Task: estimate the r²SCAN+rVV10 result for a surface In atom (bonded to 3 O, and to O of the adsorbate; 4.2 Å below the adsorbate-free surface's top heavy atom) beside adsorbed atomic O on bare amorphous InGaZnO4 (coverage 0.86 per nm²) (remark: one small patch, and a learned potential made the glass; a bond of the surface opens).
Answer: minimum In–O bond length 2.01 Å, maximum In–O bond length 2.09 Å and In(surface)-O(adsorbate) bond distance 2.05 Å